Simulation summary

Within diffusion Monte Carlo on cohesion (with LDA's fixed nodes), SrBi2O4 (space group C2/m) is found to have a diffusion Monte Carlo cohesive energy of 4.33 eV/atom.
Within diffusion Monte Carlo on cohesion (with LDA's fixed nodes), MgZnSi2As4 (space group I-4) is found to have a diffusion Monte Carlo cohesive energy of 3.25 eV/atom.
Within diffusion Monte Carlo on cohesion (with LDA's fixed nodes), Ca3SnSe4 (space group R-3m) is found to have a diffusion Monte Carlo cohesive energy of 4.31 eV/atom.
ZnAl2O4 spinel (space group Fd-3m) was studied in diffusion Monte Carlo on cohesion (with LDA's fixed nodes), where its diffusion Monte Carlo cohesive energy equals 5.68 eV/atom.